Calculated properties

Within HSE06 hybrid DFT, Zn substituting for Al in Co4PtNiAl2 (C2/m) (1 in 8) is found to have a mean density of states in a window of roughly ±0.4 eV centred on EF of 0.233 states/eV per atom, a spin polarization near the Fermi level of 7.56 %, a net μ_spin per cell of 31.47 μB and a largest local spin magnetic moment μ_spin of 2.124 μB.
Ag substituting for Au in ZrAu (P4/mmm) (1 in 16) was studied in HSE06 hybrid DFT, where its mean density of states in a window of roughly ±0.4 eV centred on EF equals 0.869 states/eV per atom.
CsCl-type CoSi (Pm-3m) was studied in HSE06 hybrid DFT, where its mean density of states in a window of roughly ±0.4 eV centred on EF equals 0.104 states/eV per atom, its spin polarization near the Fermi level equals 43.59 % and its largest local spin magnetic moment μ_spin equals 1.081 μB.
Within OFR2, a neutral tin monovacancy (VSn) in Sr2SnSb2 (P4/mbm) (30-atom supercell) is found to have a mean density of states in a window of roughly ±0.4 eV centred on EF of 0.438 states/eV per atom.
Within DFT-LDA, PuRu2Si2 (I4/mmm) is found to have a mean density of states in a window of roughly ±0.4 eV centred on EF of 1.780 states/eV per atom, a spin polarization near the Fermi level of 69.37 % and a largest local spin magnetic moment μ_spin of 4.796 μB.
Cl substituting for S (site 6 of 8) in Ta2WMoS8 (P3m1) (1 in 32) was studied in HSE06+D3(BJ) (remark: doubtful: the cells may differ in a second way, such as a distortion that only some of them made, so their differences needn't come from the stated change), where its mean density of states in a window of roughly ±0.4 eV centred on EF equals 0.250 states/eV per atom.
Within rVV10, Hf2Se3Te (Pm) is found to have a mean density of states in a window of roughly ±0.4 eV centred on EF of 0.148 states/eV per atom.
The neutral iron self-interstitial (Fe_i) in YFePdSi2 (I-4m2) (25-atom supercell) was studied in HSE06 hybrid DFT, where its mean density of states in a window of roughly ±0.4 eV centred on EF equals 0.280 states/eV per atom.
A neutral Al vacancy (6-fold site) in SrLa2Ag2Al7 (C2/m) (36-atom cell) was studied in DFT (PBEsol), where its mean density of states in a window of roughly ±0.4 eV centred on EF equals 0.495 states/eV per atom.
Within HSE06 hybrid DFT, ZrSi2 (zirconium disilicide) (C2/c) is found to have a mean density of states in a window of roughly ±0.4 eV centred on EF of 0.216 states/eV per atom.
Within vdW-DF, a neutral hafnium-on-aluminum antisite defect (HfAl) in Ti2Al2Hf2C5 (R-3m) (33-atom supercell) is found to have a mean density of states in a window of roughly ±0.4 eV centred on EF of 0.314 states/eV per atom.
Within HSE06 hybrid DFT, a neutral palladium monovacancy (VPd) in MgPd4Zn2Ga (P4/mmm) (32-atom supercell) is found to have a mean density of states in a window of roughly ±0.4 eV centred on EF of 0.268 states/eV per atom.